compound, case, method, remark, result
PbZrO3 with the perovskite structure, "equilibrium R3c lattice, pseudocubic axes a, b, c from shortest to longest", r2SCAN+rVV10, "this method missed its lab check; the cell is polar, so this may be a frozen ferroelectric's response", soft-mode fraction of the ionic dielectric constant along a 0.21; soft-mode share of the b-axis lattice permittivity 0.21
reaction Ir(MeCp)(cod)* → Ir(MeCp)* + cod* on Ir(111) precovered with 3.7 NH per nm², "1.61 nm² cell, cod: 1,5-cyclooctadiene", RPBE//rev-vdW-DF2, "the layer has a lower arrangement that the search missed; the layer rearranges into a higher form than its reference, and a lower one may exist; the search may have missed a lower arrangement of the layer; the path may rise further; only an estimate, as no saddle converged; the reactant is unbound in this method, so this means little", activation energy from the adsorbed reactant 2.53 eV
OH-functionalized silicon (111) with a single Si-OH bond at each outermost atom, "etch step (*Si)3Si(OH) + HCl(g) → (*Si)2SiCl(OH) + *SiH (HCl breaking the Si-Si back bond), 1.15 nm² surface cell", transition-state theory on rev-vdW-DF2//r2SCAN+rVV10, r2SCAN+rVV10 missed its lab check on barriers; a higher saddle may lie on the way; a lower path may exist; the saddle covers only a later part of the step, "log10 of the reaction rate per free site in s⁻¹ from the gas phase at 1 Torr and 25 °C -10.7; log10 of the reaction rate per free site in s⁻¹ from the gas phase at 1 Torr and 250 °C -5.1; log10 of the reaction rate per free site in s⁻¹ from the gas phase at 1 Torr and 600 °C -1.9; log10 of the forward rate constant (s⁻¹) at 25 °C, starting from the adsorbed reactant -9.4; log10 of the forward rate constant (s⁻¹) at 250 °C, starting from the adsorbed reactant 0.3; log10 of the forward rate constant (s⁻¹) at 600 °C, starting from the adsorbed reactant 5.5"
transition state of the gas-phase ligand exchange Ti(N(CH3)2)4 + Al(CH3)2Cl → Ti(N(CH3)2)3Cl + Al(N(CH3)2)(CH3)2, on the singlet surface, ωB97X-D3(BJ), -, breaking Ti–N bond length 3.38 angstrom; MBO(Ti–N) for the breaking bond 0.06; breaking Al–Cl bond length 2.39 angstrom; MBO(Al–Cl) for the breaking bond 0.44; r(Ti–Cl) for the bond being formed 2.39 angstrom; MBO(Ti···Cl) for the bond being formed 0.67
monoclinic HfO2, "Li–Si defect pair (Li_i–Si_Hf), lowest formation energy configuration for each q", HSE06, not checked against measurements, "E_f(strained) − E_f(unstrained) for q = +1 at EF = E_VBM, hydrostatic ΔV/V0 = -1.5% -89 meV; E_f(strained) − E_f(unstrained) for q = +1 at EF = E_VBM, hydrostatic ΔV/V0 = +1.5% 76 meV; formation energy at -2% (001) biaxial strain relative to the unstrained crystal, charge state +1, Fermi level at the valence band maximum -570 meV; formation energy at +2% (001) biaxial strain relative to the unstrained crystal, charge state +1, Fermi level at the valence band maximum 414 meV; formation energy relative to the unstrained crystal at -1% strain under [100] uniaxial stress, charge +1, Fermi energy at the valence band edge -92 meV; formation energy relative to the unstrained crystal at +1% strain under [100] uniaxial stress, charge +1, Fermi energy at the valence band edge 93 meV"
the transition state of the gas-phase protolysis MoBr4 + (CH3)3CNH2 → Mo((CH3)3CNH)Br3 + HBr, triplet path, ωB97X-D3(BJ), -, breaking Mo–Br bond length 3.35 angstrom; MBO(Mo–Br) for the breaking bond 0.25; breaking H–N bond length 1.51 angstrom; MBO(H–N) for the breaking bond 0.17; r(Mo–N) for the bond being formed 1.97 angstrom; MBO(Mo···N) for the bond being formed 0.91
"loss of one F atom from adsorbed SiF2I2 to the surface, forming SiFI2* and F*, on Si-terminated Mo5Si3(110)", -, RPBE//rev-vdW-DF2, "the path may rise further; only an estimate, as no saddle converged; the reactant is unbound in this method, so this means little; the top lies below the separated reactants or products", activation energy from the adsorbed reactant -0.01 eV
gas-phase dissociative electron attachment e⁻ + Cu(nacnac)(C2H4) → Cu(C2H4) + nacnac⁻, "nacnac: N,N'-dimethyl-2,4-pentanediiminato", r2SCAN-D4//ωB97X-D3(BJ), not checked against measurements, "Eth (thermochemical, 0 K) 3.28 eV"